Computed values

| compound | space group | case | theory | remark | result |
|---|---|---|---|---|---|
| Pb₂Cd₂SSe₃ | Pm, #6 | - | rev-vdW-DF2 | - | harmonic mean of the directional hole effective masses 0.463 m0; G_Hill 23.94 GPa; Young's modulus E in the Hill approximation 62.68 GPa; Voigt-Reuss-Hill Poisson ratio ν_VRH 0.309; longitudinal sound velocity vl (polycrystalline) 3.462 km s⁻¹ |
| In₂BiSbS₆ | Pmn2₁, #31 | - | PBEsol+D3 | doubtful: it includes the strain energy of another functional's geometry | formation energy from the elements -0.62 eV per atom |
| C54 TiGe2 | Fddd | - | PET-OMat-S (machine-learned potential) | - | lowest zone-center optical phonon frequency (negative if imaginary) 95.06 1/cm |
| ScAg3As2O8 | C2/m | +2% uniaxial strain along [010] | PBEsol | without LO-TO splitting | highest phonon wavenumber at q = 0 (without LO–TO splitting) 814 1/cm |
| KNaCa2Cl2Br4 | Amm2 | - | r²SCAN+D4 | - | orientationally averaged electronic relative permittivity εr,∞ 2.844; static refractive index n(0) averaged over directions 1.686 |
| Ta2FeCoNi4 | Cmmm | - | PBEsol | - | mean density of states in a window of roughly ±0.4 eV centred on EF 0.857 states/eV per atom; spin polarization around the Fermi energy -38.92 %; G_Hill 105.4 GPa; Young's modulus E in the Hill approximation 275.9 GPa; highest Γ-point phonon frequency of the simulation cell 269.9 1/cm; maximum local spin moment 1.534 μ_B |
| CrPt2Ni | P4/mmm | - | r2SCAN | - | magnetization M 0.97 μB/atom |
| Ca₄AgZn | P4/mmm, #123 | - | r2SCAN | - | mass per unit volume 3.024 g cm⁻³; nearest-neighbor distance averaged over all atoms 3.177 angstrom; lattice parameter along the a axis 3.701 angstrom; cell length c 13.37 angstrom; average of the 8 shortest interatomic distances from the Ag site 3.187 angstrom |